Simulation summary

| Compound | Case | Functional | Remark | Result |
|---|---|---|---|---|
| m-HfO2 (111) slab in vacuum (P21/c, 5 cation layers) | 2 N substituted for 3 O, 1× per 49 Å² surface cell on each side | r²SCAN+rVV10 | not checked against measurements | ionization potential change ΔI compared with the bare slab (bulk valence band top to vacuum level, both faces averaged) -0.65 eV |
| aqueous cleavage of the Si-N bond of Si(OPO(OH)2)(OH)2-NHSiH3 (a cluster model of nitride in phosphoric acid) by two HF | 3 more waters included explicitly, 1 mol dm⁻³ etchant with its components already associated, proceeds associatively | r²SCAN-D4/SMD//B3LYP-D4 | this method missed its lab check | relative free energy of the product complex (PC) at 25 °C, with the sum of the isolated reactants set to zero -99.3 kJ mol⁻¹ |
| dissociation of adsorbed CH2CCHCCH into adsorbed CHCCHCCH and H on Ir(100) | - | harmonic transition-state theory on r²SCAN+rVV10//rev-vdW-DF2 | the same calculation in rev-vdW-DF2 missed its lab check on barriers | log10 k_fwd (s⁻¹) at 200 °C 8.6; log10 k_fwd (s⁻¹) at 300 °C 9.4; log10 k_fwd (s⁻¹) at 400 °C 9.9; base-10 logarithm of the per-site reverse rate constant in s⁻¹ at 300 °C and unit coverages 6.6; log₁₀ of the surface reaction probability per collision from the gas phase at 300 °C 0.0 |
| unsupported (111) nanosheet comprising 6 cationic layers of orthorhombic Pca21-HfO2 | polar c axis, 1×2 supercell, 2 OH⁻ adsorbed on the positive surface and as many H⁺ on the negative, 2 La substituting for Hf and 1 O vacancy, all per 90 Å² cell, dopants in the central layers | one-shot HSE06 on r²SCAN+rVV10 orbitals and geometries | not checked against measurements | solution energy (hexagonal La2O3 consumed, monoclinic HfO2 formed) 0.694 eV per La |
| Sb_4 on clean RuO2(110) | unreacted with the surface | RPBE | the same calculation in r2SCAN+rVV10 missed its lab check; the program warned about an electronic state; the slab's magnetism may be an artefact | heaped or upright form energy, taken relative to the flat-lying form 0.71 eV |
| α-gallium nitride | point defect Au_Ga, charge -1, spin 1/2, about C3v symmetry, nucleus: Ga with 4 N at 1.95 to 1.96 Å, 5.19 Å from the atom with the most spin | r²SCAN on HSE06 geometries | the isotropic part lacks core polarization; in a test radical the isotropic part was over 25% off the all-electron value | A_iso(⁶⁹Ga) -5.93 MHz; axial hyperfine coupling constant b of ⁶⁹Ga (with A∥ = a + 2b) 0.24 MHz |
| bond scission in MoO2Br2* giving MoOBr2* + O* on Si-terminated tetragonal MoSi2(112) after adsorption of an additional 16.9 Si atoms nm⁻² | periodic surface cell of 1.24 square nanometres | rev-vdW-DF2 | this method missed its lab check on clean surfaces' barriers; the layer has a lower arrangement that the search missed; the barrier may be too high, as the path starts above the reactants' lowest state; the surface itself rearranges; counts from the reactant's rearranged layer; the top may be too high, as its layer is in a higher form than the reactant's | Ea,app (from the gas-phase reactant) -2.00 eV; coverage-induced shift of the transition-state energy from its clean-surface value, both relative to the gas phase 0.76 eV |
| A-lanthanum oxide | point defect Cr_La, net spin moment: 2 μB for charge +1, 3 μB for charge 0 | DD-r²SCAN | - | transition level ε(+1/0) measured from the VBM 3.08 eV; transition level ε(+1/0) measured down from the CBM 2.95 eV |
| amorphous In-Ga-Zn oxide (In:Ga:Zn = 2:3:1) | O atom (bonded to 1 In, 1 Ga and 1 Zn; 3.23 Å from the defect) at an O vacancy holding one H (charge -1; as H on metal; the missing O was bonded to 1 In, 2 Ga and 1 Zn; nearest metals Ga at 1.6 Å, Ga at 1.8 Å, Zn at 2.5 Å, In at 2.8 Å and Ga at 3.3 Å) | r2SCAN meta-GGA | such values missed their lab check; a learned potential made the glass; metals trap two of the electrons, and in HSE06 such forms are almost never as stable as charge +1 | C_Q(¹⁷O) 5.20 MHz; quadrupolar asymmetry parameter ηQ 0.24 |
| clean In0.5Ga0.5As(110) | Cl atom (bonded to Ga of the surface) of reacted Si2Cl6 (split into Cl5Si2 (on As) and Cl (on Ga)), surface concentration Γ = 0.69 nm⁻² | r²SCAN on r²SCAN+rVV10 geometries | the alloy is an ordered stand-in; other products may be lower | Bader atomic charge q(Cl) in the electronic ground state -0.62 e; net Bader charge of the core-ionized chlorine atom, core-hole charge included 0.05 e; Bader electrons gained by the adsorbate upon core-hole creation (overestimates the charge transfer) 0.24 |
| a-Ga-Zn-O (cation ratio Ga:Zn = 5:1) | O atom (bonded to 3 Ga; 2.81 Å from the defect) at interstitial H (charge -1; as H on metal; nearest metals Ga at 1.5 Å, Ga at 2.5 Å, Ga at 2.8 Å, Ga at 2.9 Å and Ga at 2.9 Å) | r2SCAN meta-GGA | not checked against measurements; a learned potential made the glass; usually not the lowest form at this charge; includes a lasting rearrangement of the glass; without the cell's charged background, about 0.2 eV higher per unit of positive charge; with the core hole its sign may differ | O 1s XPS binding energy shift (initial-state approximation) referenced to the mean of all O sites in the defect-free film 0.36 eV; initial-state O 1s core-level shift (CLS) from the same atom's binding energy in the pristine structure 0.05 eV |
| (2×1)-reconstructed Si(100) surface with one Si–NH2 and one Si–H per dimer, all Si–NH2 on the same side of the row | O atom (in CO2; bonded to C) of reacted CO2 (inserted into a surface Si-Si bond), surface concentration Γ = 0.85 nm⁻² | r²SCAN on r²SCAN+rVV10 geometries | other products may be lower; less sure, as electrons probably drifted into a level that the hole pulls down | net Bader charge of the core-ionized oxygen atom, core-hole charge included -0.68 e; Bader electrons gained by the adsorbate upon core-hole creation (overestimates the charge transfer) 0.47 |
| a free-standing (100) film of 7 cation layers cut from antipolar orthorhombic (Pbca) Hf0.5Zr0.5O2 | indexed on a 10.0 × 5.2 × 5.1 Å cell, Hf and Zr in alternate planes, bare | r²SCAN+rVV10 | not checked against measurements | magnitude of the vacuum-level step across the film 0.17 eV |
| carbon substituting for oxygen together with added hydrogen near the amorphous HfO2/amorphous InGa3Zn2O8 interface | z = 0.1 Å into amorphous HfO2, with z = 0 at interface 1 | TASK | one site in one model; a metastable level in HSE06; the glass itself may hold the carrier; the same calculation in HSE06 missed its lab check | 0/-1 CTL referenced to the VBM of amorphous InGa3Zn2O8 2.14 eV |
| subsurface H migration toward the (110) surface of Mo | 10.7 hydrogen adatoms per square nanometer (6 per cell), all left on the surface but the most weakly bound, which reaches its best buried site no deeper than 2.15 Å from its best site 2.15 to 4.3 Å down | r²SCAN+rVV10 on rescaled rev-vdW-DF2 geometries | not checked against measurements; not the effective barrier, as the route passes a lower minimum that would trap the atom | ETS − EIS without zero-point energy 0.35 eV |
| a-In-Zn-O (cation ratio In:Zn = 1:2) | In atom (bonded to 6 O; 3.37 Å from the defect) at interstitial H (charge +1; as a hydroxyl; nearest metals Zn at 2.4 Å, Zn at 2.5 Å, Zn at 2.6 Å, Zn at 2.7 Å and In at 2.7 Å) | r2SCAN meta-GGA | such values missed their lab check, which had only other elements; a learned potential made the glass | ¹¹⁵In quadrupole coupling C_Q (eQV_zz/h) 272 MHz; quadrupolar asymmetry parameter ηQ 0.42 |